First-principles data

| Crystal | Space group | Method | Result |
|---|---|---|---|
| Au1 Pd1 Zr1 | I4mm | r2SCAN meta-GGA | Zr 4d orbital occupancy per atom 3.0; Zr 4d-band center vs. E$_{F}$ (occupied states) -2.86 eV; Pd 4d orbital occupancy per atom 9.3; Pd 4d-band center vs. E$_{F}$ (occupied states) -3.31 eV; Au 5d orbital occupancy per atom 9.5; Au 5d-band center vs. E$_{F}$ (occupied states) -5.30 eV |
| Ce2 Ge1 N5 Ta1 | Cmc2$_{1}$ | r2SCAN meta-GGA | shortest Ge–N bond length 1.86 angstrom; shortest Ta–N bond length 1.97 angstrom; shortest Ce–N bond length 2.39 angstrom |
| Ti3SiN | Cmcm | r2SCAN meta-GGA | ΔH$_{f}$ -1.29 eV atom⁻¹ |
| C$_{6}$H$_{5}$FN$_{2}$O$_{4}$ | Pc | r2SCAN+rVV10 | N 2p orbital occupancy per atom 3.3; VBM-referenced center of mass of the occupied N 2p partial DOS -5.76 eV; F 2p orbital occupancy per atom 5.2; VBM-referenced center of mass of the occupied F 2p partial DOS -5.70 eV |
| La1 Mg3 Rh1 | P2$_{1}$/m | r2SCAN meta-GGA | compression modulus 49 GPa |
| Co2 In4 Sn1 Zr4 | P2/m | r2SCAN meta-GGA | ρλ along the worst axis 72.8 ×10⁻¹⁶ Ω m² |
| Ge1 Pt6 Rh1 | Fmmm | r2SCAN meta-GGA | volume-normalised absorption cross-section of a small spherical particle in water over 400–700 nm 12 μm²/μm³; volume-normalised absorption cross-section of a small spherical particle in water over 700–1350 nm 2.4 μm²/μm³ |
| Rh1 Te4 Ti2 | C2/m | r2SCAN meta-GGA | density of electronic states at ε$_{F}$ 0.47 per eV per atom |